Computed values

GGA-PBE gives orthorhombic MnFe$_{2}$Pd$_{2}$Ni$_{7}$ in #25 (+1.6% strain applied along the [010] axis) a longest distance from Fe to its first shell of neighbours of 2.629 Å and a mean transverse strain of -0.549 %.